First-principles data

* intermetallic ScZr2NbFe8 (space group R3m), (10-11) face: r2SCAN+rVV10 surface energy 2.6 J/m²
* Mn4VO5 (manganese vanadium oxide) (space group I4/m), start: HSE06: spin-polarised G0W0@HSE06 (with PBEsol+U's spin-orbit coupling added) band gap by G0W0 from HSE06 with spin-orbit coupling 2.15 eV, splitting of the conduction edge between the spins by G0W0 from HSE06 with spin-orbit coupling 0.00 eV, margin from the conduction edge up to the lowest empty d level by G0W0 from HSE06 with spin-orbit coupling 1.86 eV